Calculated properties

## Pd8Al2Sn [Immm]
r²SCAN results
reflectance (450 nm): 60 %
reflectance (550 nm): 64 %
reflectance (633 nm): 64 %
reflectance (650 nm): 63 %

## CaPd6In6 [Immm]
r²SCAN results
permittivity at 633 nm (ε1): -8.4
permittivity at 633 nm (ε2): 17

## C15H13BrO3S [P2_1]
r2SCAN+rVV10 results
volume: 10 Å³/atom

## K3TaSe4 [Pnma]
r2SCAN+SOC results
r2SCAN gap with the coupling: 2.50 eV

## C24H35I2NO5 [P1]
r2SCAN+rVV10 results
nearest neighbours (H–O): 0.98 Å
nearest neighbours (C–H): 1.08 Å
nearest neighbours (C–O): 1.21 Å
nearest neighbours (C–C): 1.39 Å
nearest neighbours (C–N): 1.52 Å
nearest neighbours (C–I): 2.18 Å

## TiIBr2 [Amm2]
r2SCAN+U+rVV10 shifted to the HSE06 gap results
refractive index at long wavelengths: 2.16
electronic permittivity: 4.67
refractive index at 589 nm: 2.33
birefringence at long wavelengths: 0.181
birefringence at 589 nm: 0.246
onset of direct absorption at 1 per μm: 2.35 eV

## Cs4TeO5 [I4]
HSE06 results
calculated band gap: 3.5 eV

## LaMoON2 [P2_1/c]
r²SCAN results
mean Bader basin volume (La): 17.8 Å³
mean Bader basin volume (Mo): 9.7 Å³
mean Bader basin volume (O): 11.6 Å³
mean Bader basin volume (N): 12.3 Å³

## ordered KMgSb0.5As0.5 [P4mm], Mössbauer hyperfine parameters of 121Sb
r2SCAN+rVV10 results
isomer shift against InSb (Sb): 1.35 mm/s
quadrupole coupling (Sb): -2.41 mm/s
field gradient Vzz (Sb): 5.51 ×10²¹ V/m²
field gradient's asymmetry (Sb): 0.00

## Ti2Ta3B6 [Cmmm]
r²SCAN results
mean Bader charge (Ti): 1.38 e
mean Bader charge (Ta): 1.19 e
mean Bader charge (B): -1.05 e

## GdYbV2O8 [I-4m2]
r²SCAN results
distance to the next valence band of its spin: 0.00 eV

## beta-Hf2O(PO4)2
r2SCAN+SOC results
valence spin splitting: 0.00 meV
valence spin splitting coefficient α: 0.00 eV Å
conduction spin splitting: 0.00 meV
conduction spin splitting coefficient α: 0.00 eV Å